{"compound": "gas-phase dissociation InBr3(thf)⁺ → InBr2(thf) + Br⁺", "system": "thf: tetrahydrofuran", "method": "ωB97M-V//ωB97X-D3(BJ)", "remark": "not checked against measurements", "dissociation energy at 0 K [eV]": 5.84}